Calculated properties

Within HSE06, Mg3Cd4Se7 in R3m (on the lattice of Mg3Zn4Se7) is found to have a CBM effective mass of 0.18 m₀.
Within PBEsol, CrZr2NbN4 in I-4m2 is found to have a mean atomic volume of 10.8 Å3/atom.
SnPt2S4Se2 in P3m1 was studied in r2SCAN+D3(BJ), where its mean atomic volume equals 20.9 Å3/atom.
Within PBEsol, hafnium orthosilicate in Cmmm is found to have a Debye temperature from elastic constants of 661.7 K.
La4FeCuCo2Ge8 in Cm (-1.5% biaxial strain in the (001) plane) was studied in r2SCAN, where its calculated electronic band gap equals 0.00 eV.
Within PBEsol, Zr3Ru3Si2Ge in P-62m (P-62m order with 50% unlike pairs) is found to have a density of states within about 0.4 eV of the Fermi energy of 0.472 states/eV per atom.
NbWS4 in P2/m was studied in r2SCAN+rVV10, where its refractive index at 193 nm equals 2.403 and its extinction coefficient k at 193 nm equals 2.161.
Ba2VO3H in Immm (at 12 GPa) was studied in r2SCAN+rVV10, where its calculated electronic band gap equals 0.96 eV.
CePd2In in Fm-3m was studied in LDA, where its calculated electronic band gap equals 0.00 eV. Measurements on CePd2In (P63/mmc) find a band gap of 0 eV (a metal, no gap).
Cs2KVBr6 in Fm-3m (on the lattice of Cs2KVCl6) was studied in TM, where its net magnetic moment μ equals 0.20 μB per atom.
tungsten dioxide in I41/a was studied in r2SCAN+D3(BJ), where its density of states within about 0.4 eV of the Fermi energy equals 0.199 states/eV per atom.
BaMnOsO6 in P312 was studied in PBEsol, where its net magnetic moment μ equals 0.33 μB per atom.